Formula; System; Functional; Remark; ²⁹Si A-tensor principal component of least magnitude [MHz]; ²⁹Si principal hyperfine coupling constant (intermediate in magnitude) [MHz]; ²⁹Si principal hyperfine coupling constant of largest magnitude [MHz]
c-silicon; (Au_Si–O_i) defect complex, charge 0, spin 1/2, about Cs symmetry, nucleus: Si with 3 Si at 2.33 to 2.36 Å and 1 Au at 2.42 Å, with the most spin, mean of 2 alike; HSE06; the isotropic part lacks core polarization; -64.1; -65.6; -134